Simulation summary

Formula & Space group & Case & Method & Remark & E$_{vac}$ − E$_{F}$ [eV] \\
\hline
Ir2Rh & - & (001) film, about 11 Å thick & HSEsol & - & 5.57 \\
Sb$_{6}$S$_{4}$Te$_{5}$ & - & neutral V$_{\mathrm{Sb}}$ (site 5 of 6) in a sheet, 30-atom cell & LDA & doubtful & 5.33 \\
ReB2-type RuB$_{2}$ & - & (11-20) facet, 8.7 Å film & PBEsol & - & 5.23 \\
Tl2HgSiTe4 & I-42m & (001) surface, 14.0 Å film & r2SCAN & - & 5.28 \\
YPt$_{2}$GaGe & No. 129 & (100) facet, 8.3 Å film & HISS & - & 4.28 \\
LuCd & - & slab cut parallel to the (110) plane, about 13 Å thick, with Hg for the outermost Cd & MS1 & - & 3.75 \\
TiAgCuAl & No. 99 & (110) facet, 8.0 Å film & r2SCAN & - & 4.08 \\
UNCl & No. 129 & (100) facet, 15.3 Å film & PBEsol & doubtful & 3.09 \\
Sc2GaSn3 & I41/amd & (101) surface, 8.2 Å film & HSE06 & - & 3.71 \\
Au$_{3}$Cu$_{2}$ & No. 12 & (001) facet, 8.9 Å film & PBEsol & doubtful: the k-mesh, or the interpolation on it, may be too coarse & 4.99 \\
HfPd$_{2}$Cu & No. 59 & (100) facet, 9.1 Å film & PBEsol & - & 4.54 \\
RuFe$_{2}$Al$_{3}$ & No. 123 & (110) facet, 4.1 Å film & HISS & doubtful: the cells may be in different spin or electronic states, so their differences needn't come from the stated change & 4.56 \\
NbMoS$_{3}$Se & No. 6 & 2D slab, 4 layers & rVV10 & doubtful & 5.94 \\
Mg$_{2}$GaGe & No. 11 & (010) facet, 6.0 Å film & AM05 & - & 3.84 \\
Hf$_{4}$C$_{3}$ & No. 166 & (11-20) facet, 6.5 Å film & PBEsol & - & 3.28 \\
Y2BiTe & R-3m & (11-20) surface, 4.4 Å film & SG4 & - & 3.24 \\
WRu$_{3}$ & No. 139 & (100) facet, 9.5 Å film & optB86b-vdW & - & 4.89 \\
LaIn$_{3}$Bi$_{2}$ & No. 15 & (001) facet, 9.2 Å film & r²SCAN+SOC & - & 3.82 \\
Sc$_{3}$RuCo$_{2}$Sn$_{3}$ & No. 189 & (10-10) facet, 6.4 Å film & HSE06 & - & 3.84 \\
Sr$_{2}$NH & No. 166 & (10-10) facet, 6.5 Å film & WC & - & 1.85 \\
MgYAl & - & slab cut parallel to the (10-10) plane, about 9 Å thick, with Sc for the outermost Y & HSE06 & - & 3.92 \\
Hf$_{3}$RhCo$_{2}$Al$_{3}$ & - & slab cut parallel to the (10-10) plane, about 12 Å thick (on the ordered crystal's own axes) & HSE06 & - & 4.05 \\
Ni$_{7}$In$_{3}$ & No. 12 & (010) facet, 5.7 Å film & PBEsol & - & 4.57 \\
Co$_{3}$Ni & No. 166 & (11-20) facet, 7.3 Å film & HSE03 & - & 4.29 \\
Au$_{6}$Ag$_{5}$In & - & slab cut parallel to the (001) plane, about 12 Å thick ({110} on the underlying tetragonal axes), with Pd for the outermost Au & PBEsol & - & 4.64 \\
BaGa$_{2}$Ge$_{2}$ & No. 139 & (100) facet, 17.8 Å film & r²SCAN-L & - & 3.63 \\
VTlF$_{2}$ & - & slab cut parallel to the (11-20) plane, about 10 Å thick (on the ordered crystal's own axes), with Ga for the outermost Tl & PBEsol & - & 3.29 \\
MnPtCuAl & - & slab cut parallel to the (110) plane, about 11 Å thick, with Ga for the outermost Al & r2SCAN & - & 4.58 \\
Cu$_{2}$MoCl$_{6}$ & No. 146 & 2D slab, 1 layer & rVV10 & - & 5.86 \\
RhCo & P2/m & (001) surface, 12.6 Å film & LDA & - & 5.18 \\
Pt$_{5}$Zn$_{4}$Ga & No. 123 & (101) facet, 8.4 Å film & MGGAC & doubtful: the cells may differ in a second way, such as a distortion that only some of them made, so their differences needn't come from the stated change & 4.88 \\
Ti3Ru4Zn & R-3m & (11-20) surface, 6.4 Å film & HSE06 & - & 4.58 \\